1. ThNiIn [P-62m]: PBEsol + SOC superconducting T_c for a Coulomb pseudopotential of 0.10 0.48 K, superconducting T_c for a Coulomb pseudopotential of 0.16 0.00 K
2. Sc2MgRh4Ga [P4/mmm]: r2SCAN meta-GGA superconducting T_c for a Coulomb pseudopotential of 0.10 0.00 K, superconducting T_c for a Coulomb pseudopotential of 0.16 0.00 K
3. eta-Ti3N2: r2SCAN meta-GGA superconducting T_c for a Coulomb pseudopotential of 0.10 0.46 K, superconducting T_c for a Coulomb pseudopotential of 0.16 0.00 K
4. Nb6Ni16Ge7 [Fm-3m]: r2SCAN meta-GGA superconducting T_c for a Coulomb pseudopotential of 0.10 0.26 K, superconducting T_c for a Coulomb pseudopotential of 0.16 0.00 K
5. ScB4 [P4/mbm]: r2SCAN meta-GGA superconducting T_c for a Coulomb pseudopotential of 0.10 0.45 K, superconducting T_c for a Coulomb pseudopotential of 0.16 0.00 K
6. AuCu3-type LaPb3: r2SCAN meta-GGA superconducting T_c for a Coulomb pseudopotential of 0.10 4.6 K, superconducting T_c for a Coulomb pseudopotential of 0.16 2.9 K
7. Pd3Te4 [Fd-3m]: r2SCAN meta-GGA superconducting T_c for a Coulomb pseudopotential of 0.10 0.77 K, superconducting T_c for a Coulomb pseudopotential of 0.16 0.16 K
8. Mg14ZnIn [P4/mmm]: r2SCAN meta-GGA superconducting T_c for a Coulomb pseudopotential of 0.10 0.16 K, superconducting T_c for a Coulomb pseudopotential of 0.16 0.00 K
9. TiW3 [Fm-3m]: PBEsol + SOC superconducting T_c for a Coulomb pseudopotential of 0.10 0.27 K, superconducting T_c for a Coulomb pseudopotential of 0.16 0.00 K
10. Ta2Ge [I4/mcm]: PBEsol + SOC superconducting T_c for a Coulomb pseudopotential of 0.10 1.3 K, superconducting T_c for a Coulomb pseudopotential of 0.16 0.33 K
11. TaRh2Zn [I4/mmm]: PBEsol + SOC superconducting T_c for a Coulomb pseudopotential of 0.10 0.00 K, superconducting T_c for a Coulomb pseudopotential of 0.16 0.00 K
12. IrO2 [P42/mnm]: r2SCAN meta-GGA superconducting T_c for a Coulomb pseudopotential of 0.10 0.00 K, superconducting T_c for a Coulomb pseudopotential of 0.16 0.00 K
13. FeB-type YNi [Pnma]: r2SCAN meta-GGA superconducting T_c for a Coulomb pseudopotential of 0.10 0.34 K, superconducting T_c for a Coulomb pseudopotential of 0.16 0.00 K
14. La3Te2S [P-3m1]: PBEsol + SOC superconducting T_c for a Coulomb pseudopotential of 0.10 0.31 K, superconducting T_c for a Coulomb pseudopotential of 0.16 0.00 K
15. BaZn2Sn2 [P4/nmm]: r2SCAN meta-GGA superconducting T_c for a Coulomb pseudopotential of 0.10 0.23 K, superconducting T_c for a Coulomb pseudopotential of 0.16 0.00 K
16. PdSbTe [P213]: r2SCAN meta-GGA superconducting T_c for a Coulomb pseudopotential of 0.10 0.15 K, superconducting T_c for a Coulomb pseudopotential of 0.16 0.00 K